Q: What does GGA-PBEsol give for cubic tantalum nickel silicide (TaNiSi) in F-43m?
A: The density of states within about 0.2 eV of the Fermi level is 0.734 states/eV per atom, the mean Fermi velocity is 3.848 10⁵ m/s, the shear modulus (Hill average) is 78.85 GPa, the Young's modulus (Hill average) is 209.4 GPa, the elastic constant C11 is 304.6 GPa and the elastic constant C12 is 151.7 GPa.

Q: What does WC give for trigonal vanadium molybdenum carbide (VMoC) in P3m1?
A: The density of states within about 0.2 eV of the Fermi level is 0.473 states/eV per atom and the mean Fermi velocity is 4.715 10⁵ m/s.